First-principles data

eta2-AlCu (space group C2/m) (-2.4% biaxial strain in the (001) plane) was studied in DFT-LDA, where its DOS near EF (about ±0.2 eV) equals 0.197 states/eV per atom, its strain energy equals 13.10 meV per atom and its average in-plane stress (σxx + σyy)/2 (tensile > 0) equals -6.536 GPa.
Within DFT (PBEsol), alpha-Zr (space group P63/mmc) ((0001) in-plane biaxial strain of -3.6%) is found to have a DOS near EF (about ±0.2 eV) of 1.073 states/eV per atom, an average band velocity magnitude at EF of 3.504 10⁵ m/s, a strain energy of 24.94 meV per atom and an average in-plane stress (σxx + σyy)/2 (tensile > 0) of -4.916 GPa.
L12 NbZn3 (space group Pm-3m) was studied in DFT (PBE), where its DOS near EF (about ±0.2 eV) equals 0.359 states/eV per atom, its average band velocity magnitude at EF equals 5.330 10⁵ m/s, its G_VRH equals 73.47 GPa, its Young's modulus E in the Hill approximation equals 184.0 GPa, its stiffness matrix element C11 equals 195.3 GPa and its stiffness matrix element C12 equals 88.07 GPa.
Within SCAN, trigonal WVS2Se2 (space group P3m1) (biaxially strained by +2% in the (0001) plane, cell otherwise fixed) is found to have a DOS near EF (about ±0.2 eV) of 0.128 states/eV per atom, a spin polarization near the Fermi level of -25.85 % and a largest atomic spin magnetic moment of 1.072 μ_B.
Within r2SCAN meta-GGA, VNbSe4 (space group P-6m2) (+1.6% biaxial strain in the (0001) plane) is found to have a DOS near EF (about ±0.2 eV) of 0.491 states/eV per atom, a spin polarization near the Fermi level of 11.54 % and a largest atomic spin magnetic moment of 1.126 μ_B.
Within DFT (PBEsol), trigonal tantalum vanadium carbide (TaVC) (space group P3m1) is found to have a DOS near EF (about ±0.2 eV) of 0.394 states/eV per atom and an average band velocity magnitude at EF of 2.583 10⁵ m/s.
orthorhombic intermetallic TaW2 (space group Fmmm) (+2.4% axial strain along [001] at fixed cross-section) was studied in DFT (PBE), where its DOS near EF (about ±0.2 eV) equals 0.463 states/eV per atom and its average band velocity magnitude at EF equals 7.416 10⁵ m/s.
Co3PdGeSi3 (space group R3) was studied in DFT (PBE), where its DOS near EF (about ±0.2 eV) equals 0.443 states/eV per atom.
WVAs2Cl2 (space group P-6m2) was studied in vdW-DF-cx, where its DOS near EF (about ±0.2 eV) equals 0.614 states/eV per atom.
orthorhombic intermetallic Ru4IrNi3 (space group Fmm2) ((010) in-plane biaxial strain of -3%) was studied in DFT (PBEsol), where its DOS near EF (about ±0.2 eV) equals 1.348 states/eV per atom, its strain energy equals 42.64 meV per atom and its average in-plane stress (σxx + σyy)/2 (tensile > 0) equals -18.70 GPa.
PtZnSeTe (space group P4/mmm) was studied in SCAN, where its DOS near EF (about ±0.2 eV) equals 0.297 states/eV per atom and its average band velocity magnitude at EF equals 10.97 10⁵ m/s.
Within DFT (PBE), monoclinic ordered Sr0.5Ca0.5Zn2Bi2 (space group P2/m) (remark: doubtful) is found to have a DOS near EF (about ±0.2 eV) of 0.067 states/eV per atom.
Within DFT (PBEsol), trigonal cobalt vanadium silicide (Co2VSi6) (space group P-3m1) is found to have a DOS near EF (about ±0.2 eV) of 0.391 states/eV per atom.
VMoO5 (space group I4mm) (on the lattice of NbMoO5) was studied in DFT (PBEsol), where its DOS near EF (about ±0.2 eV) equals 0.340 states/eV per atom.
Within PBE+SOC, hexagonal niobium nitride (NbN) (space group P-62m) is found to have a DOS near EF (about ±0.2 eV) of 0.150 states/eV per atom.
Within SCAN, monoclinic TiPdPt2Si3Ge (space group Pm) (uniaxially strained by -2.25% along [001]) is found to have a DOS near EF (about ±0.2 eV) of 0.461 states/eV per atom.